Computed values

FeCa2AsO6 [P4mm] by r2SCAN+U → energy separation to the next valence band of the same spin 0.48 eV
NaCa6TiSi4O18 [P-1] by DFT (r2SCAN) → magnetic moment 0.03 μB per atom